Computed values

| Compound | Functional | Remark | Segregation energy relative to the same defect in bulk CuAl₂ (negative = favourable) [eV] |
|---|---|---|---|
| diffusion of the pair of substitutional Si and a vacancy on Al sites along the (101)[010] symmetric tilt grain boundary in θ-CuAl2 | RPBE | not checked against measurements; a lower structure of the clean boundary exists | -0.50 |